[G0W0 with spin-orbit coupling] Cd3BeTe4 [P-43m]: calculated band-gap energy = 2.12 eV
[r2SCAN+rVV10] Li3BS3 [Pnma], interstitial Ag: binding energy E_b of one inserted Ag atom = -2.44 eV, ΔV on adding one Ag atom = 5.1 Å3, M_tot(host cell + one Ag atom) − M_tot(host cell) = 1 μ_B
[the study of a defect (r2SCAN, against HSE06's band edges)] Ca6HfO8 [Fm-3m], Zr on Ca's site: formation energy of the defect with the Fermi level at mid-gap, under growth conditions that favour it = -1.74 eV
[r2SCAN+rVV10] Ba2Pd2Ge [Fdd2]: ρ = 7.25 g/cm3, ΔE vs. competing phases = 11 meV/atom, cohesive energy = 4.19 eV per atom, density of states at the Fermi energy = 0.08 per eV per atom
[r²SCAN] Ta4Nb4Ru [C2/m], (1 0 -1) surface: work function Φ = 4.05 eV
[r2SCAN+rVV10] LaNi2In2 [C2/m], (0 1 0) surface, without spin polarization: work function Φ = 3.98 eV
[PBEsol] Pb5Ti5O14 [P1]: E_form = -2.27 eV per atom
[r²SCAN] Y2CuGe3 [Fmmm], dilute solid solution of manganese: solution energy of Mn = 0.28 eV, heat of solution of manganese at its solubility limit = 0.76 eV, Mn-induced volume change per dopant atom = 5.9 Å3
[HSE06] BiSb3S6 [R3m]: calculated band-gap energy = 0.87 eV
[r2SCAN, against HSE06's band edges] Be2Si2AsP3 [C2], Ge on As's site: donor CTL below the CB minimum = 1.60 eV, ionisation energy of the defect's deepest level with respect to the closer band edge = 0.83 eV
[r2SCAN+rVV10] T′-La2PdO4 [I4/mmm]: ρ = 7.24 g/cm3, ΔE vs. competing phases = 42 meV/atom, cohesive energy = 6.34 eV per atom, density of states at the Fermi energy = 0.38 per eV per atom [lab value: density = 7.177 g/cm³ (powder, X-ray)]
[r2SCAN+rVV10] Li11Sr3 [Immm]: atomic volume = 29.1 Å³ per atom
[r²SCAN] Co5Al6 [P-3m1]: ρ = 5.62 g/cm3, ΔE vs. competing phases = 65 meV/atom, cohesive energy = 4.55 eV per atom, density of states at the Fermi energy = 0.45 per eV per atom
[RPBE] Y3Pd2Ag3 [P-62m], (11-21) surface: RPBE ΔE_ads(*O) = -2.13 eV, E_ads of OOH (RPBE) = 1.75 eV, O adsorption energy minus OOH adsorption energy (RPBE) = -3.88 eV
[r2SCAN+rVV10] HfP [P-6m2]: bulk modulus B = 148 GPa
[r²SCAN] FeIr3 [Pm-3m]: bulk modulus B = 307 GPa
[r²SCAN] Si2ON2 [Cmc21]: ρ = 2.81 g/cm3, ΔE vs. competing phases = -27 meV/atom, cohesive energy = 6.17 eV per atom [lab value: density = 2.84 g/cm³ (sinoite, calculated from X-ray cell)]
[r²SCAN] FePd6Au [P4/mmm], (1 0 0) surface: E_surf = 1.69 J m⁻²
[r²SCAN] Au2Be [I4/mmm]: atomic volume = 14.3 Å³ per atom
[optB86b-vdW] LiPt2Bi4 [R-3m]: magnetization M = 0.00 μ_B/atom
[r2SCAN+rVV10, against HSE06's band edges] SiTeS [P2_1/c], Rh interstitial: donor CTL below the CB minimum = 2.02 eV, acceptor ionisation energy (E_A − E_V) = 1.36 eV, ionisation energy of the defect's deepest level with respect to the closer band edge = 1.32 eV
[r²SCAN] Ca3V4O13 [C2/c], without spin polarization: E_form = -2.89 eV per atom
[r²SCAN] MgZnSn [F-43m]: atomic volume = 21.6 Å³ per atom
[r²SCAN] Ba5Sc6O14 [Cmc2_1], (1 1 1) surface: E_surf = 0.83 J m⁻²